{"compound": "ordered Sc0.25Ga0.5Al0.25N", "space_group": "No. 111", "method": "DFT-PBE", "electron effective mass [m_e]": 0.26}
{"compound": "Ba3SrTa2O9", "space_group": "P-3m1", "system": "+2% biaxial strain in the (11-20) plane", "method": "DFT-PBEsol", "electron effective mass [m_e]": 0.64}
{"compound": "Na2CrO4 (disodium chromate)", "space_group": "No. 63", "method": "DFT (LDA)", "remark": "doubtful", "electron effective mass [m_e]": 3.66}
{"compound": "ordered Mg0.4Zn0.6Se", "space_group": "No. 160", "method": "AM05", "electron effective mass [m_e]": 0.12}
{"compound": "MgCd2Zn3O6", "space_group": "No. 8", "system": "(100)-plane biaxial strain: +2.4%", "method": "DFT-PBEsol", "electron effective mass [m_e]": 0.12}
{"compound": "6H-zinc(II) selenide", "system": "+1.5% [1-100] uniaxial strain", "method": "DFT-r2SCAN", "electron effective mass [m_e]": 0.13, "experiment": "unstrained ZnSe (F-43m): electron mass = 0.16 m_e (298 K, density-of-states)"}
{"compound": "low quartz (silicon dioxide)", "system": "(0001)-plane biaxial strain: +1.2%", "method": "revPBE", "electron effective mass [m_e]": 0.51, "experiment": "SiO2 (amorphous): electron mass = 0.5 m_e (film, tunnelling effective mass, thermally grown thin oxide, Fowler-Nordheim tunnelling)"}
{"compound": "ScTaO4 (scandium tantalate)", "space_group": "No. 119", "method": "DFT-r2SCAN", "remark": "doubtful", "electron effective mass [m_e]": 0.52}
{"compound": "BaHgGeSe4", "space_group": "Ama2", "method": "DFT-PBEsol", "electron effective mass [m_e]": 0.47}
{"compound": "AgCu3OS", "space_group": "R3m", "method": "DFT-PBE", "electron effective mass [m_e]": 0.71}
{"compound": "CaPbHfTiO6", "space_group": "No. 113", "method": "PBEsol+U", "remark": "doubtful", "electron effective mass [m_e]": 0.86}
{"compound": "Al3As2Sb", "space_group": "No. 156", "method": "DFT-PBE", "electron effective mass [m_e]": 0.09}